Calculated properties

GaInSe2 [P3m1], +3% shear deformation between [11-20] and [0001] / HSE06+D3 / computed electronic band gap 1.34 eV
NbCsS3 [Amm2] / r²SCAN (remark: doubtful: it relaxed to a cell whose proportions differ from the given one's by over 8%) / conduction-band effective mass 0.67 m_0
Rb2NaCdF6 [Fm-3m] / optPBE-vdW (remark: doubtful: the average over energy may be far from the value at the Fermi level itself, and can even change the other way) / D(E) averaged from about 0.2 eV below to about 0.2 eV above EF 0.856 states/eV per atom
ZrSc2N3 [Immm], uniaxially strained by -1.5% along [010], zero transverse strain / GGA-PBEsol / D(E) averaged from about 0.2 eV below to about 0.2 eV above EF 0.182 states/eV per atom / strain energy 4.202 meV atom⁻¹ / uniaxial stress σ (positive in tension) -8.186 GPa